Computed values

With DFT (PBEsol), we obtain for Te substituting for Sb (next to 1 Al and 3 In) in InAl5P4Sb2 in P3m1 (1 in 6) a substitution energy of -0.16 eV. With r²SCAN+D3(BJ), we obtain for $\mathrm{P_{Se}}$ (site 3 of 3) in trigonal Hf$_3$Sn$_2$S$_7$Se$_3$ in #156 (1 of 9 replaced) a substitution energy of 1.97 eV. With r²SCAN-L, we obtain for $\mathrm{Ru_{Cr}}$ in cubic TaCr$_2$ in #227 (1 of 16 replaced) (remark: doubtful: it includes the strain energy of another functional's geometry) a substitution energy of -0.03 eV. With hybrid DFT (HSE06), we obtain for Ge substituting for Al in MnIr3Al2 in P-3m1 (1 in 12) (remark: doubtful: it includes the strain energy of another functional's geometry) a substitution energy of 1.44 eV. Calculations on $\mathrm{Al_{Fe}}$ in hexagonal Ni$_3$Fe in #194 (1 of 6 replaced) with hybrid DFT (HSE06) (remark: doubtful: it includes the strain energy of another functional's geometry) yield a substitution energy of -1.10 eV. Calculations on $\mathrm{Cd_{Bi}}$ in rhombohedral bismuth in #166 (1 of 32 replaced) with SCAN+rVV10 (remark: doubtful: it includes the strain energy of another functional's geometry) yield a substitution energy of 0.87 eV. Calculations on $\mathrm{Al_{Si}}$ in tetragonal CoPdSi in #129 (1 of 8 replaced) with DFT (PBEsol) yield a substitution energy of 0.84 eV. With hybrid DFT (HSE06), we obtain for $\mathrm{Hg_{Ga}}$ in orthorhombic GaBP$_2$ in #26 (1 of 8 replaced) a substitution energy of 2.03 eV.